1. tetragonal intermetallic Ti₂TaRh (space group #123): r2SCAN resistivity times mean free path, ρλ (in the basal plane) 7.685 10⁻¹⁶ Ω m², resistivity times mean free path, ρλ (along c) 19.72 10⁻¹⁶ Ω m²
2. trigonal CsGeSbI₆ (space group #149), P = 1 GPa: PBE0 calculated smallest direct gap 3.679 eV
3. tetragonal cobalt platinum nickel nitride (CoPtNi₂N) (space group #123): PBEsol+SOC (remark: not the ground state) net magnetic moment 0.00 μB/atom
4. Nb5Fe (space group P4/mmm), +1.6% biaxial strain in the (001) plane: PBEsol+SOC net magnetic moment 0.10 μB/atom